Calculated properties

According to rev-vdW-DF2, the band of the O-H stretch of OH bonded to Ge (one mode per cell) at the reacting site after the step Ge-O-H* + HfCl4 → Ge-O-HfCl3* + HCl (earlier: GeCl4 binds at O-H and loses Cl as HCl, then H2O replaces the grafted group's Cl with OH, releasing HCl (three times)) on (101)-oriented alpha-cristobalite SiO2 with 4.9 Q3 Si-OH surface sites per nm² (slab model with a cell area of 1.6 nm²) (remark: the product may have lower forms) has an average length of the stretching bonds of 0.978 Å.

At the r2SCAN+rVV10 level, polar Pca2₁ HfO2 containing La on 6.25% of cation sites together with compensating O-site vacancies on 1.56% of O sites (film orientation (001), biaxial strain -3%, one Hf30La2O63 SQS, switching path: uniform, via tetragonal) (remark: the tetragonal structure is distorted) shows an average anion displacement relative to the cations of 0.563 Å and a path-averaged effective charge of an anion of -2.05 e.

At the ωB97X-D3(BJ) level, gaseous MoO(GeH2Cl)Cl3 shows a dipole moment μ of 0.82 D.

According to RPBE on r2SCAN geometries, the recoil ejection of H from the surface of Si(110) surface capped with one H per outermost atom and then modified by adding HF at an areal density of 1.6 nm⁻² (H recoil perpendicular to and away from the surface, site 0.71 Å below the outermost atom, 1 H–Si surface bond, cell area 1.25 nm², 0 K) (remark: the same calculation in r2SCAN missed its lab check on differences between elements' cohesive energies) has an energy to remove a neutral H atom to infinity without relaxation of 3.68 eV.

At the DLPNO-CCSD(T)/CBS//B3LYP-D4 plus ωB97M-V/SMD solvation with no outer waters level, the solution equilibrium [Co(H2O)6]^3+ + C5H7O2^- <=> [Co(C5H7O2)(H2O)4]^2+ + 2 H2O with water as the solvent (ligand, in any protonation state: acetylacetonate) (remark: the same calculation in ωB97M-V/SMD missed its lab check; the method's mean absolute error on like measurements is 9.5 log units) shows a log stability constant (log₁₀ K) at 25 °C of 33.7.

At the r2SCAN-D4/SMD//B3LYP-D4 with 12 explicit outer waters level, the aqueous half-reaction [WOCl2(OH)(H2O)2] + e⁻ ⇌ [WCl2(OH)3(H2O)]⁻ (remark: the method's mean absolute error on like measurements is 0.30 V) shows a standard electrode potential relative to the standard hydrogen electrode (SHE) of -0.96 V.

According to rev-vdW-DF2, the reaction Ni(CH2CHCH2)(Cp)* → Ni(CH2CHCH2)* + (Cp)* on Si-terminated NiSi2(111) precovered with 5.2 H per nm² (1.15 nm² cell) (remark: this method missed its lab check on clean surfaces' barriers; DFT didn't follow the whole path) has an energy barrier for the surface reaction from the adsorbed initial state of 0.53 eV and a transition-state energy relative to the gas-phase reactant of -1.02 eV.

According to rev-vdW-DF2, Al(N(CH3)2)(Me-amd)* → Al(N(CH3)2)* + Me-amd* on the Al/Ru-terminated RuAl(110) surface (Me-amd: N,N'-dimethylacetamidinate) (remark: this method missed its lab check) has an energy barrier for the surface reaction from the adsorbed initial state of 0.60 eV.

According to ωB97M-V/C-PCM//B3LYP-D4, the aqueous cleavage of the Si-C bond of Si(OH)2-CH2 in the ring Si(OH)2CH2(SiH2CH2) (a cluster model of SiC or SiCO) by water (3 further explicit waters, in pure water, direct path with no adduct) (remark: this method missed its lab check) has a free energy of the pre-reaction complex with respect to the isolated reactants at 25 °C of 12.2 kJ/mol, a Gibbs energy of the transition state relative to the separated reactants (Si-O forms, Si-C breaks and 4 H transfers, 25 °C) of 128.0 kJ/mol and a G(product complex) − G(separated reactants) at 25 °C of -146.6 kJ/mol.

At the ωB97M-V//ωB97X-D3(BJ) level, the gas-phase dissociative ionization e⁻ + NbF5(NCMe) → NbF5 + MeCN⁺ + 2 e⁻ (NCMe: acetonitrile) (remark: not checked against measurements) shows a thermochemical threshold at 0 K of 12.73 eV.

At the r2SCAN level, oxygen interstitial near the heterointerface of an amorphous HfO2 film on amorphous Al2O3 (0.9 Å inside a-Al2O3 from interface 2, coordinated by 2 O (q = +2) or by 2 Al and 2 Hf (q = -2)) (remark: one site in one model; includes a wider rearrangement of the stack; the defect moves or rebonds away from this site; not converged with the cell's size; the same calculation in HSE06 missed its lab check) shows an effective Hubbard correlation energy U of the defect at charge -1 of -0.12 eV.

At the LAK on r2SCAN geometries level, an O atom (bonded to 3 In and 1 Zn; 1.71 Å from the defect) at an O vacancy holding two H (charge +2; as one H on metal and a hydroxyl; the missing O was bonded to 4 In; nearest metals In at 1.9 Å, In at 2.4 Å, In at 2.5 Å, In at 2.9 Å and Zn at 3.5 Å) in amorphous ternary oxide containing indium and zinc in a mole ratio of 2 to 1 (remark: such values missed their lab check; a learned potential made the glass; the sign means little, as η is near 1) shows a ¹⁷O quadrupole coupling constant (C_Q) of -1.28 MHz.

According to rev-vdW-DF2, the reaction Mo(CH2CHCH2)Cp(CO)2* → Mo(cyclo[CCHCHCHCH])(CH2CHCH2)(CO)2* + H* on Mo(321) precovered with 6.6 CO per nm² (1.67 nm² cell) (remark: this method missed its lab check on clean surfaces' barriers; an adsorbate's ring lies on the surface, and has nearly left its metal; the barrier may be far too high, as the path may not begin at the reactant's lowest pose; the barrier may be too low, as DFT didn't follow the whole path) has an energy barrier for the surface reaction from the adsorbed initial state of 1.58 eV.

At the ωB97M-V//ωB97X-V level, gaseous RuH(OH)Cl4 (remark: the singlet is spin-contaminated, so the true gap may be twice this; a structure keeps a stray imaginary mode; spin-contaminated; a species has a lower, rearranged form) shows an E(singlet) − E(triplet) of 18.3 kJ/mol.

According to LDA, zinc blende GaN with As on 2.08% of the anion sites (stress-free, Ga48N47As cell) (remark: not checked against measurements) has an a-axis lattice constant of 4.480 Å.

According to transition-state theory on PBEsol with r2SCAN+rVV10's prefactor, a single Ir adatom at a B-type step on Ir(111) with Ti in every other edge site (remark: the same calculation in r2SCAN+rVV10 missed its lab check on barriers; the adatom is metastable, as it's lower once it enters or rearranges the surface; the added element's arrangement is assumed; the prefactor is assumed, and may be tenfold off) has a rate constant k(25 °C) per path for descent of the step by the exchange mechanism of 3e+09 s⁻¹, a rate constant k(100 °C) per path for descent of the step by the exchange mechanism of 1.2e+10 s⁻¹ and a rate constant k(250 °C) per path for descent of the step by the exchange mechanism of 5.5e+10 s⁻¹.

At the PBEsol level, the band of the Si-O stretch of O bonded to Ga and Si (mixed with the Ga-O stretch of O bonded to Ga and Si; one mode per cell) at the reacting site before the step O-H* + O-SiH2(NHtBu)* → (O)2SiH2* + tBuNH2 (earlier: SiH2(NHtBu)2 binds at O-H and loses NHtBu as tBuNH2) on amorphous InGaZnO4 with a surface OH density of 6.9 nm⁻² (slab model with a cell area of 1.2 nm²) (remark: such values missed their lab check in r2SCAN+rVV10; one small patch, and a learned potential made the glass) shows a harmonic frequency of 957 cm-1.

According to r2SCAN+rVV10, HfO2:Ba (6.25 cat%) in the monoclinic P21/c phase with compensating V_O on 3.12% of sites (in-plane lattice fixed to the polar phase's (111) plane at 0% biaxial strain, most stable orientation of this phase, one Hf30Ba2O62 special quasirandom structure) (remark: the monoclinic phase is strongly distorted) has an average Z*_Born(Ba) of 2.83 e, an average Z*_Born(Hf) of 5.13 e and an average Z*_Born(O) of -2.57 e.

At the rev-vdW-DF2 level, an ordered monolayer of the amine C12H27N (R-NH2 → RNH2*, R = dodecyl) on clean rutile SnO2(110) (coverage 4.66 molecules nm⁻², 2 per surface cell) (remark: this kind of calculation missed its lab check; sensitive to the slab's thickness; such tilts were far too large; not every molecule is bonded to the surface) shows a mean chain tilt from the substrate normal of 37.5 °.

According to rev-vdW-DF2, the surface reaction Si3H8* → SiH3SiHSiH3* + H* over IrSi(011), Si-terminated, axes b < a < c, with a preadsorbed F density of 5.1 per nm² (periodic surface cell of 1.57 square nanometres) (remark: this method missed its lab check on clean surfaces' barriers; the saddle is mainly another motion than the bond's breaking; the clean surface's value is doubtful) has a change in apparent activation energy relative to the clean surface, both measured from the gas phase of -0.27 eV.

According to optB88-vdW//rev-vdW-DF2, the reaction SiH2Cl2* → SiHCl2* + H* on Si-terminated Mo3Si(110) precovered with 3.0 CO per nm² (1.35 nm² cell) (remark: the same calculation in rev-vdW-DF2 missed its lab check on clean surfaces' barriers; the top lies below the separated reactants or products) has a reverse E_a relative to isolated adsorbed products of -0.02 eV, a transition-state energy relative to the gas-phase reactant of -1.23 eV and a change in apparent activation energy relative to the clean surface, both measured from the gas phase of 0.06 eV.

According to rev-vdW-DF2, the band of the N-H stretch of NH bonded to two Si (2 modes per cell) at the reacting site after the step N-H* + Hf(NMe2)4 → N-Hf(NMe2)3* + HNMe2 on β-Si3N4(10-10) with NH2 and NH coverages of 4.5 and 4.5 nm⁻² (slab model with a cell area of 1.3 nm²) (remark: not checked against measurements; the product may have lower forms) has an integrated IR absorption intensity per cell, polarised along the surface normal of 36 km/mol.

At the rev-vdW-DF2 level, an ordered monolayer of the thiol C12H26S (R-SH → RS* + ½ H2, R = dodecyl) on bare θ-TaN(0001), ending in Ta (coverage 4.48 molecules nm⁻², 1 per surface cell) (remark: this kind of calculation missed its lab check; such tilts were far too large) shows a chain tilt angle from the surface normal of 40 °.

At the LAK with a full core hole on r2SCAN geometries level, an O atom (neighbours Ga at 1.84 Å (which has 4 O), Ga at 2.00 Å (5 O), Zn at 2.05 Å (4 O), Zn at 2.18 Å (5 O)) in amorphous InGaZnO_x (In/Ga/Zn molar ratio 3/2/1) (defect-free, melt-quenched sample 7, broadened by 1 eV, energy scale aligned to the experimental peak of ZnO) (remark: such values missed their lab check; a learned potential made the glass) shows a X-ray absorption onset E_onset at the O K edge (0.25 Mb criterion) of 532.38 eV, an O K-edge XAS centroid (528–548 eV) of 538.74 eV, an O K-edge XANES peak energy (peak 1 of 2) of 535.3 eV and an O K-edge NEXAFS peak energy (2nd peak out of 2) of 538.3 eV.

At the HSE06 on r2SCAN geometries level, an O atom (bonded to 1 In and 2 Ga; 2.61 Å from the defect) at an O vacancy holding two H (charge 0; as two H on metals; the missing O was bonded to 3 Ga; nearest metals Ga at 1.9 Å, Ga at 2.3 Å, Ga at 2.7 Å, Ga at 3.0 Å and Ga at 3.3 Å) in amorphous ternary oxide containing indium and gallium in a mole ratio of 1 to 2 (remark: such values missed their lab check; a learned potential made the glass; includes a lasting rearrangement of the glass) shows a ¹⁷O quadrupole coupling constant (C_Q) of 5.38 MHz.

At the LDA level, a perovskite-type BaTiO3/BaSnO3 superlattice with (001) interfaces (1 and 1 cation planes in turn, stress-free, space group Amm2, pseudocubic axes a ≤ b) (remark: not checked against measurements) shows an a-axis lattice constant of 4.042 Å, a b of 4.042 Å, a cell parameter along the c axis of 3.989 Å, a cell volume divided by the number of formula units of 65.18 Å3, a ⟨B–X–B⟩ angle (B = octahedral cation, X = bridging anion) of 175.7 ° and a maximum deviation from 90° of the angles between lattice vectors of 0.2 °.

At the RPBE + harmonic transition-state theory on rescaled rev-vdW-DF2 geometries and vibrations level, H diffusion toward the bulk at the (0001) face of Co in its ferromagnetic state (H coverage 14.7 nm⁻² (7 atoms/cell), the most weakly held adatom going from its lowest-energy surface site to its lowest-energy site at depth ≤2.15 Å, the rest remaining adsorbed, no tunneling) (remark: not checked against measurements; the saddle leads to a state with another adatom moved) shows a rate constant at 200 °C expressed as log₁₀(k/s⁻¹) of 5.2, a rate constant at 300 °C expressed as log₁₀(k/s⁻¹) of 6.6 and a rate constant at 400 °C expressed as log₁₀(k/s⁻¹) of 7.6.

At the r2SCAN ΔSCF on r2SCAN+rVV10 geometries level, a surface O atom (bonded to O and 3 Hf; 4.7 Å below the adsorbate-free surface's top heavy atom; one of 2 alike) beside reacted F2 (split into 2 × F (on Hf)) on amorphous HfO2 with 6.7 F atoms/nm² (at a coverage of 0.84/nm²) (remark: its lab check passed, but had no case like this; one small patch, and a learned potential made the glass; the surface is metastable, as it has a lower form; other products may be lower; less sure, as electrons probably drifted into a level that the hole pulls down) shows a BE(O 1s) relative to E_vac of the surface prior to adsorption (single-line experimental calibration) of 538.08 eV, a ΔE_B(O 1s) relative to the substrate line of 2.45 eV and a final-state component of the O 1s CLS (referenced to the substrate line) of 0.10 eV.

According to r2SCAN, an O atom (bonded to 3 In; 3.33 Å from the defect) at interstitial H (charge -1; as a hydroxyl; nearest metals In at 2.6 Å, In at 2.7 Å, In at 2.8 Å, In at 3.5 Å and In at 3.6 Å) in am-In2O3 (remark: not checked against measurements; a learned potential made the glass; the structure isn't a minimum in HSE06; it may ionize in a larger cell; metals trap two of the electrons, and in HSE06 such forms are almost never as stable as charge +1; includes a lasting rearrangement of the glass; without the cell's charged background, about 0.2 eV higher per unit of positive charge; with the core hole its sign may differ) has an O 1s binding energy shift without final-state effects, relative to the O average in the defect-free film of -0.10 eV and an O 1s binding energy shift in the initial-state approximation, relative to the same atom without the defect of 0.41 eV.

At the r2SCAN+rVV10 level, the band of the bend of CH bonded to two C and two W (mixed with the bend of CH bonded to two C and W; C-C stretch of CH bonded to two C and W; the 3rd highest in wavenumber of 5 such; 2 modes per cell) at the reacting site after the step RuCp2 → Ru(C5H5)* + C5H5* on clean (110) surface of tungsten (slab model with a cell area of 1.1 nm²) (remark: such values missed their lab check in r2SCAN+rVV10; the product may have lower forms) shows an intensity-weighted average harmonic wavenumber of 904 cm-1.

According to a mean-field microkinetic model on optB88-vdW//rev-vdW-DF2 (worse than guessing on published processes), thermal ALD of MoSi2 on Si-terminated tetragonal MoSi2(112) from Mo(N(CH3)2)4, then Si2Cl6, then H2 (doses: 10 Pa for 2 s then 100 Pa for 10 s then 100 Pa for 10 s, with 5 s purges) (remark: this model missed its lab check; growth from the precursor alone may be false; the model has no sink for the precursor's carbon, so any that stays limits growth; no growth of MoSi2, with solid Si3N4 favoured; that may be false, as this functional puts deposition too far uphill) has a net Si gain per ALD cycle at a substrate temperature of 100 °C of 0.0061 atoms/nm².

According to r2SCAN on HSE06 geometries, a Rh atom occupying a Zr lattice site (Rh_Zr) in baddeleyite (zirconium(IV) oxide) (charge 0, spin 1/2, about C1 symmetry, nucleus: Zr with 7 O at 2.06 to 2.28 Å, 3.41 Å from the atom with the most spin) (remark: hardly checked against measurements for such a metal; the isotropic part lacks core polarization; in a test radical the isotropic part was over 25% off the all-electron value) has an anisotropic component (A∥ − A_iso)/2 of the ⁹¹Zr hyperfine tensor of -0.93 MHz.